DFT results

We ran GGA-PBE on wurtzite BeTe and found that its atomic volume is 22.7 Å³/atom.
We ran LDA on O9 Pb3 Ti2 Zr1 [Pmm2] (+1.5% [100] uniaxial strain, lateral dimensions fixed) and found that its E_strained − E_unstrained is 2.153 meV per atom and its uniaxial normal stress (compression negative) is 3.505 GPa.
When Hf1 Si4 W1 [F222] is calculated with MACE-MPA-0 (machine-learned potential), the lowest zone-center optical phonon frequency (negative if imaginary) is 101.0 1/cm.
We ran HSE06@PBE on Ge1 O6 Si2 [C2] (-2.4% uniaxial strain parallel to [001]) and found that its theoretical band gap is 6.50 eV.